First-principles data

tetragonal FrLiMgPo2 (#119) | r2SCAN shifted to the HSE06 gap + SOC | calculated absorption onset energy minus bandgap: 0.07 eV | direct absorption onset at α = 10 μm⁻¹: 2.85 eV | absorption coefficient at 589 nm from direct transitions: 4.1 per μm | maximum theoretical PV efficiency for a 0.5-micrometer-thick absorber (direct absorption only): 30.0 %
cubic Cs2TlYF6 (#225) | DFT-r2SCAN | calculated smallest direct gap: 5.62 eV | calculated band gap with SOC: 5.04 eV
La7AsBr12 (R-3) | r2SCAN+rVV10 | calculated bandgap energy: 0.0 eV
Zr6MoTe2 (P-62m) | DFT-r2SCAN | width of the energy range where the principal components of Re ε differ in sign: 0.00 eV | average interband ε₂ between 800 and 2500 nm: 44
orthorhombic SrIn2 (#74) | DFT-r2SCAN | avg. Bader vol. (Sr): 21.9 Å^3 | avg. Bader vol. (In): 33.9 Å^3
orthorhombic ZnInGaO4 (#63) | r2SCAN shifted to the HSE06 gap | direct absorption onset at α = 1 μm⁻¹: 3.03 eV | calculated absorption onset energy minus bandgap: 0.29 eV | direct absorption onset at α = 10 μm⁻¹: 4.20 eV | absorption coefficient at 589 nm from direct transitions: 0.00 per μm | maximum theoretical PV efficiency for a 0.5-micrometer-thick absorber (direct absorption only): 3.7 %
monoclinic C11H17NO2 (#4) | r2SCAN+rVV10 | electric field gradient Vzz at N: -7.91 ×10²¹ V/m² | nitrogen electric field gradient (EFG) asymmetry parameter: 0.25 | magnitude of the N quadrupole coupling constant: 3.91 MHz | frequency of the uppermost N NQR line: 3.18 MHz
Cs2Th(SH)2S2 (P-1) | r2SCAN+rVV10 | nearest-neighbour H–S distance: 1.35 Å | nearest-neighbour Th–S distance: 2.74 Å | nearest-neighbour Cs–S distance: 3.60 Å
monoclinic Ti4TaIr (#12) | DFT-r2SCAN | nearest-neighbour Ti–Ir distance: 2.64 Å | nearest-neighbour Ti–Ta distance: 2.78 Å
triclinic Cu6CoF12 (#2) | DFT-HSE06 | maximum absolute local magnetic moment on Co (atomic-sphere integration): 2.63 μB | maximum absolute local magnetic moment on Cu (atomic-sphere integration): 0.63 μB
monoclinic RbAsF4 (#4) | DFT-r2SCAN | b-axis hole mass mh,b: 7.6 m0 | effective mass of holes at 5° to the ab-plane normal: 19 m0
tetragonal KMnCl3 (#127) | r2SCAN+U | C11: 51.3 GPa | C12: 21.7 GPa | C13: 25.9 GPa | C33: 63.9 GPa | C44: 17.9 GPa | C66: 20.5 GPa
Mn3Pd4Ge (I4/mmm) | DFT-r2SCAN | small-sphere absorption in water over the 400–700 nm range: 13 μm²/μm³ | small-sphere absorption in water over the 700–1350 nm range: 4.3 μm²/μm³
orthorhombic Zr2Rh2Ga (#71) | DFT-r2SCAN | width of the energy range where the principal components of Re ε differ in sign: 0.00 eV | average interband ε₂ between 800 and 2500 nm: 36
Ba2(CN2)BrCl (Cm) | r2SCAN+rVV10 | electric field gradient Vzz at Cl: 0.38 ×10²¹ V/m² | chlorine electric field gradient (EFG) asymmetry parameter: 0.71 | magnitude of the Cl quadrupole coupling constant: 0.756 MHz | frequency of the uppermost Cl NQR line: 0.408 MHz
rhombohedral As8Te9 (#166) | r2SCAN+rVV10 | C11: 101 GPa | C12: 28.0 GPa | C13: 23.3 GPa | C33: 37.5 GPa | C44: 21.8 GPa | C14: -11.8 GPa